At the r²SCAN level, Y2Zn7Al (P4mm) shows a magnetic moment of 0.00 Bohr magnetons per atom.
According to HSE, orthorhombic Na2CdSnS4 (No. 31) has a calculated direct band gap of 2.77 eV and a calculated E_g (with SOC) of 2.76 eV.
At the r²SCAN level, monoclinic Zr3S4 (No. 12) shows a K_0 of 95 GPa.
According to r²SCAN, the (041) surface plane of orthorhombic HfPtZn2 (No. 63) has an E_surf of 1.54 J m⁻².
At the HSE level, AlTe (P63/mmc) shows a calculated direct band gap of 2.47 eV.
According to r2SCAN+rVV10, tetragonal Cu2BeSiTe4 (No. 82) has a rigidity modulus of 33 GPa and a modulus of elasticity in tension of 84 GPa.
According to DD-r2SCANH with spin-orbit coupling, monoclinic MgGa2O4 (magnesium gallate) (No. 14) has an energy by which the lowest direct gap exceeds the band gap with the DD-r2SCANH functional of 0.05 eV.
At the r²SCAN level, rhombohedral Zr2Mn3Ir (No. 166) shows a formation energy per atom of -0.47 eV/atom.
According to r²SCAN, rhombohedral Ge8Te7Se (No. 160) has an ε_∞ (r2SCAN) of 34.89.
According to r²SCAN, 6H-perovskite Ba3MgIr2O9 (remark: the crystal is unstable) has an energy cost of O2 loss of 2.70 eV per molecule.
At the r²SCAN level, Ho5Tl2Ga (I4/mcm) shows a formation energy per atom of -0.52 eV/atom.
At the r²SCAN level, Chevrel phase ErMo6S8 shows a formation energy per atom of -1.06 eV/atom.